First-principles data

- Fe2Sb3 [R-3c], -1.5% biaxial strain in the (0001) plane: HSE06 (remark: doubtful) energy difference ΔE with respect to the unstrained lattice 3.922 meV atom⁻¹, mean biaxial stress (tension positive) -1.739 GPa
- Ag<sub>3</sub>Pt [Pm-3m]: MS-PBEl (remark: doubtful) average DOS within approximately ±0.2 eV of the Fermi level 0.299 states/eV per atom
- Mg2CdZnS4 [P3m1]: r2SCAN formation energy from the elements -1.26 eV/atom
- Al<sub>3</sub>BCo<sub>6</sub>Y<sub>2</sub> [P-6m2], ε_[0001] = -1%, uniaxial: HSE06 calculated E<sub>gap</sub> 0.00 eV
- CoMn<sub>2</sub>O<sub>4</sub>S<sub>2</sub> [Cm], ε_[010] = -0.8%, uniaxial: r2SCAN+rVV10 atomic volume 12.9 A^3/atom
- Cl<sub>3</sub>Si [R-3]: r2SCAN+rVV10 CBM effective mass 1.67 m₀
- Fe<sub>4</sub>GeP<sub>3</sub>Sr<sub>2</sub> [Amm2], shear strain of +1.5% between the [100] and [010] directions: PBEsol+DMFT calculated E<sub>gap</sub> 0.00 eV
- HfSTe [Aem2]: r2SCAN+D3(BJ) atomic volume 27.0 A^3/atom
- CuNaSe [Cmme], biaxially strained by +2% in the (001) plane: HSE06+BSE lowest direct exciton binding energy 0.497 eV, 589 nm reflectivity 19.92 %, n at 589 nm 2.612
- SO<sub>2</sub> (sulphur dioxide) [Aea2]: MGGAC CBM effective mass 2.37 m₀
- CoRu3Zr2Si2Ge [Amm2]: PET-OMat-S (machine-learned potential) lowest optical-branch frequency at the BZ center (negative for an imaginary mode) 93.23 cm-1
- CoNi<sub>2</sub>Ru<sub>2</sub> [I4mm]: r2SCAN (remark: doubtful) net spin moment 0.64 μ_B/atom
- BiCs<sub>2</sub>Na [P6<sub>3</sub>/mmc]: LDA (remark: without LO-TO splitting) highest optical phonon frequency at Γ 140 cm-1
- Sn3Ge12Pb [P3m1], +1% uniaxial strain along [11-20], other dimensions held: optPBE-vdW calculated E<sub>gap</sub> 0.00 eV
- FeGaSi [C2/m]: PBEsol average DOS within approximately ±0.2 eV of the Fermi level 0.640 states/eV per atom, spin polarization ratio near the Fermi energy -16.71 %, largest local magnetic moment (spin contribution) 0.369 μB
- GaIn<sub>4</sub>P<sub>4</sub>Sb [Imm2]: GAM (remark: without LO-TO splitting) highest optical phonon frequency at Γ 318 cm-1
- C<sub>3</sub>Hf<sub>2</sub>OTi<sub>2</sub> [R-3m], under 15 GPa: PBEsol C33 489.9 GPa, C44 202.3 GPa, Poisson's ratio from the Hill-averaged bulk and shear moduli 0.239, longitudinal sound velocity v<sub>l</sub> (polycrystalline) 7.409 km s⁻¹, aggregate shear-wave velocity V<sub>S</sub> 4.338 km s⁻¹, Debye temperature from elastic constants 655.2 K
- Al<sub>4</sub>Ga<sub>4</sub>Se<sub>7</sub>Te [P3m1], biaxially strained by -1.5% in the (0001) plane: r2SCAN+D3(BJ) harmonic mean of the directional hole effective masses 0.274 m₀, energy difference ΔE with respect to the unstrained lattice 4.617 meV atom⁻¹, mean biaxial stress (tension positive) -1.921 GPa
- InPt<sub>2</sub>Ti<sub>2</sub> [P4/mbm]: r2SCAN atomic volume 17.1 A^3/atom
- AlRh<sub>2</sub>W [P4/mmm]: LDA formation energy from the elements -0.64 eV/atom
- C<sub>5</sub>H<sub>10</sub>N<sub>2</sub>O<sub>7</sub>P<sub>2</sub> [P-1], under 6 GPa: r2SCAN+D3(BJ) CBM effective mass 3.53 m₀
- Al<sub>5</sub>RuSc [P4/mmm]: PBEsol B<sub>0</sub> 107 GPa
- N<sub>2</sub>OSSb<sub>2</sub>Th<sub>4</sub> [C222]: LDA (VWN) (remark: doubtful: the gap is so narrow that the bands may be inverted) CBM effective mass 0.24 m₀
- O<sub>8</sub>Si<sub>3</sub>Ti [P2/m], biaxially strained by +1% in the (001) plane: optB88-vdW harmonic mean of the directional hole effective masses 1.565 m₀, energy difference ΔE with respect to the unstrained lattice 2.463 meV atom⁻¹, mean biaxial stress (tension positive) 4.459 GPa
- SnO (stannous oxide) [Pmn2<sub>1</sub>], shear strain of +1.8% between the [001] and [010] directions: TASK harmonic mean of the directional hole effective masses 0.735 m₀
- Fe<sub>3</sub>Ni<sub>5</sub> [R-3m], under 2.5 GPa: EAM (force field) atomic volume 11.0 A^3/atom
- Ag<sub>2</sub>InSbTe<sub>4</sub> [C2], fixed Ag<sub>2</sub>SbGaTe<sub>4</sub> cell: HSE06 nearest-neighbor distance averaged over all atoms 2.782 Å, mean bond length between the In site and its 4 nearest neighbours 2.780 Å
- Hg<sub>2</sub>S<sub>2</sub>SnTe [I4/mmm], under 1.5 GPa: LAK average DOS within approximately ±0.2 eV of the Fermi level 0.248 states/eV per atom
- C<sub>4</sub>TiZr<sub>4</sub> [I4/m]: HISS+SOC calculated E<sub>gap</sub> 0.00 eV
- Ti3Pb [Cmcm]: PET-OMat-S (machine-learned potential) lowest optical-branch frequency at the BZ center (negative for an imaginary mode) 27.12 cm-1
- γ-manganese(II) sulfide, 90° spin spiral: rev-vdW-DF2 net spin moment 0.00 μ_B/atom
- Ca3Ni7SiGe [R3m]: r2SCAN+rVV10 atomic volume 14.6 A^3/atom